According to rev-vdW-DF2//r²SCAN+rVV10, the reaction [C2H3O2]* + Hf(NO3)4 → NO3* + [C2H3O2]Hf(NO3)3* at a full inhibitor layer of acetic acid (bound by AcOH + OH* → C2H3O2* + H2O; 6.7 per nm²), less one molecule per cell, on amorphous HfO2 with 6.7 OH per nm² (1.19 nm² cell) (remark: not checked against measurements; one patch of a glass that a learned potential made) has a ΔEr for forming the adsorbed products from the non-interacting reactants of -0.25 eV.
According to r²SCAN+rVV10, the reaction C8H20NSi* → CH2* + C7H18NSi* at a full inhibitor layer of butyl(dimethylamino)dimethylsilane (bound by SiMe2(nBu)(NMe2) → SiC8H20N* + ½ H2; 1.3 per nm²) on Cu(111) (clean surface) (slab cell with a surface area of 1.48 nm²) (remark: an unconfirmed saddle; other bonds change too; the saddle may be that of another motion) has a Bader charge of the reacting Cu atom at the transition state of 0.03 e, a Bader charge of the reacting Si atom at the transition state of 2.25 e, a Bader charge of the reacting C atom at the transition state of -0.60 e and a Bader charge of the reacting N atom at the transition state of -1.47 e.
According to r²SCAN+rVV10, trihydrido(trimethylamine)aluminium adsorbed on a full inhibitor layer of (dimethylamino)trimethylsilane (bound by SiMe3(NMe2) + H* → SiC3H9* + C2H7N; 2.8 per nm²), less one molecule per cell, on a-SiO2 with an OH site density of 4.1 sites/nm² (slab cell with a surface area of 1.45 nm²) (remark: one patch of a glass that a learned potential made; the slab has a lower form) has a min. d(H···H) between adsorbate and surface of 1.54 angstrom, a z-position of the precursor Al relative to the top heavy atom of the undisturbed layer of 1.0 angstrom and an adsorbate net charge from Bader analysis of 0.06 e.
According to transition-state theory on rev-vdW-DF2//r²SCAN+rVV10, Co(CO)3(NO) adsorbed on Ru(0001) (clean surface) (in-plane cell area 1.01 nm², pressure of the gas 10 Pa) (remark: this method missed its lab check on desorption) has a log10 θeq of the intact molecule at 250 °C, neglecting reactions of 0.0.
According to transition-state theory on optB88-vdW//r²SCAN+rVV10, the reaction MoO2Cl2 → MoOCl2* + O* at a full inhibitor layer of ethanol (bound by EtOH → C2H5O* + ½ H2; 6.7 per nm²), less one molecule per cell, on W(110) (clean surface) (in-plane cell area 1.48 nm², pressure of the gas 10 Pa) (remark: not checked against measurements; from a constrained structure, not a true saddle; the reference layer relaxed to a lower form; the top may be a constrained point on the way into the layer; the top of the way in, as none of the reaction's own was located; with estimated vibrations) has a log10 of the reaction probability per surface collision at 400 °C of 0.0.
According to transition-state theory on optB88-vdW//r²SCAN+rVV10, the reaction LaCp3 → La(C5H5)2* + C5H5* (LaCp3 = tris(cyclopentadienyl)lanthanum) at a full inhibitor layer of butanethiol (bound by BuSH → C4H9S* + ½ H2; 5.6 per nm²), less one molecule per cell, on bare TiN(100) (1.78 nm² cell, gas at 10 Pa) (remark: not checked against measurements; from a constrained structure, not a true saddle; the final products' energy is unknown; the reference layer relaxed to a lower form; with estimated vibrations) has a log10 of net reaction events per site per second at 150 °C, disregarding competing reactions of -56.7, a log10 of net reaction events per site per second at 250 °C, disregarding competing reactions of -46.0 and a log10 of net reaction events per site per second at 350 °C, disregarding competing reactions of -38.7.